PBE run on PtTi3 in Pm-3n, Hf at the Ti position, on 1 of 24 sublattice sites (remark: doubtful: it includes the strain energy of another functional's geometry) finished: substitution energy = 0.24 eV
LDA run on SnSi3Ge4 in P-43m finished: theoretical band gap = 0.44 eV
r2SCAN run on germanium diselenide (GeSe2) in Fdd2, (010) surface, 22.1 Å thick layer (remark: doubtful: it includes the strain energy of another functional's geometry) finished: surface energy = 0.25 J/m2
PBE run on titanium monosilicide (TiSi) in Cmmm, (100) surface, 12.7 Å thick layer (remark: doubtful: it includes the strain energy of another functional's geometry) finished: surface energy = 1.43 J/m2
r2SCAN run on Zn3CdMgSe5 in Imm2 finished: hole mass (harmonic mean over directions) = 0.356 m_e
MACE-MPA-0 (machine-learned potential) run on (001) cubic tin dioxide surface in Pa-3, 7.7 Å thick layer finished: surface energy = 1.39 J/m2
PBE+D3(BJ) run on cadmium antimonide (CdSb) in Pbca, (010) surface, 12.2 Å thick layer finished: ionization energy = 4.32 eV
PBEsol run on NbCuCs2Se4 in Fddd, Zn at the Cu position, 25% Zn doping finished: lattice constant a = 5.844 Å, lattice constant b = 14.29 Å, lattice constant c = 25.17 Å, mean distance from the doped site to its 4 nearest neighbours = 2.437 Å, change in volume per atom = 0.989 %
r2SCAN run on HfZrSn2S8 in C222 (remark: doubtful: the cell and its end members may not have kept one structure) finished: energy of mixing from ZrSnS4 and HfSnS4 in the I-4m2 structure = 0.092 meV/atom
r2SCAN run on (100) Ta4ZrC5 surface in C2/m, 13.7 Å thick layer finished: work function = 4.47 eV; vs observed: Ta0.8Zr0.2C (alloy): work function = 4.01 eV (polycrystal, 1800 K, effective work function for A = 120 A/cm2/K2, vacuum hot-pressed, thermionic emission)
MACE-MPA-0 (machine-learned potential) run on tetragonal thallium indium ditelluride finished: shear modulus (Hill average) = 10.03 GPa, Young's modulus (Hill average) = 25.95 GPa, elastic constant C11 = 28.44 GPa, elastic constant C12 = 16.21 GPa, elastic constant C13 = 12.05 GPa, elastic constant C33 = 56.68 GPa
PBEsol run on (001) rutile-type vanadium(II) fluoride surface, 4.9 Å thick layer finished: theoretical band gap = 0.00 eV